## MnTe (Cmc2_1, orthorhombic)
WC results
remark: doubtful
hole conductivity effective mass (directional harmonic mean): 0.737 m_0
experimental value: MnTe (hexagonal, P63/mmc): hole mass = 0.3 m_e (single crystal, 6e+18 carriers per cm³, 100 K, p-type, from thermopower and resistivity)

## HfZrTi2Si2Ge2 (Pm, monoclinic)
SCAN results
average DOS within approximately ±0.4 eV of the Fermi level: 0.338 states/eV per atom

## GaP
LDA results
static dielectric constant ε0: 12.5
experimental value: static permittivity = 11.1 (zincblende, 298 K)

## MgGeNP (P3m1, trigonal)
r2SCAN results
remark: without LO-TO splitting
highest phonon wavenumber at q = 0 (without LO–TO splitting): 721 cm⁻¹

## YAlGa2N4 (I-4), +0.8% uniaxial strain along [001]
optB88-vdW results
calculated minimum direct band gap: 2.522 eV

## Mn4Fe4CO (Pmmm, orthorhombic)
PBEsol results
unit-cell parameter a: 3.756 Å
b lattice parameter: 3.798 Å
lattice constant c: 7.539 Å
crystal density: 7.275 g/cc
average nearest-neighbour interatomic distance: 2.031 Å

## Ag2Co3TaO8 (C2/m, monoclinic)
PBE+U results
maximum local spin moment: 2.960 μ_B

## zinc-blende SiC
GW (G₀W₀@PBE) results
calculated Eg: 2.24 eV
experimental value: band gap = 2.39 eV (3C, 298 K)